Calculated properties

Q: What does r²SCAN+rVV10 give for orthorhombic Pb(NO<sub>3</sub>)F (Amm2)?
A: The formation energy per atom is -1.1 eV/atom.

Q: What does r²SCAN with spin-orbit coupling give for TaAs (I41md)?
A: The electronic band gap (r2SCAN meta-GGA, SOC included) is 0.00 eV and the topological bandgap E<sub>g</sub> from r2SCAN is 0.00 eV.